Computed values

* additional titanium atom in the amorphous AlN matrix, Fermi level at mid-gap: r2SCAN (remark: not checked against measurements; a learned potential made the glass; an electronic state is unsure) thermodynamically stable charge state 1 e
* additional ruthenium atom in the amorphous WO3 matrix, Fermi level at mid-gap: PBEsol on r²SCAN geometries (remark: not checked against measurements; a learned potential made the glass) thermodynamically stable charge state 4 e
* a-SiOC with 9% C and no H, with a single Y interstitial, Fermi level at mid-gap: PBEsol on r²SCAN geometries (remark: not checked against measurements; the glass is a bond-switching model) thermodynamically stable charge state 1 e